We ran PBE0-D3(BJ)//ωB97X-D3(BJ) on the reactant adduct in the vapor-phase protolysis step Rh(NH2)3F3 + NH3 → Rh(NH2)4F2 + HF (doublet) (remark: not checked against measurements; spin-contaminated) and found that its enthalpy at 298 K relative to the separated reactants is -52.9 kJ/mol. When the pre-reaction complex of the gas-phase ligand exchange RuCl2(CO)3 + Al(CH3)3 → Ru(CH3)Cl(CO)3 + Al(CH3)2Cl (singlet) is calculated with PBE0-D3(BJ)//ωB97X-D3(BJ) (remark: not checked against measurements), the enthalpy at 298 K relative to the separated reactants is -51.2 kJ/mol. When the product complex of the gas-phase protolysis Cu(P(CH3)3)Cp + HI → Cu(P(CH3)3)I + CpH (singlet) is calculated with r2SCAN-D4//ωB97X-D3(BJ) (remark: not checked against measurements), the enthalpy at 298 K relative to the separated reactants is -129.0 kJ/mol. When the reactant complex of the gas-phase addition W((CH3)3CN)2(N(CH3)2)2 + N2H4 → W((CH3)3CNH)((CH3)3CN)(N(CH3)2)2(NH2NH) (singlet) is calculated with PBE0-D3(BJ)//ωB97X-D3(BJ) (remark: not checked against measurements), the enthalpy at 298 K relative to the separated reactants is -23.6 kJ/mol.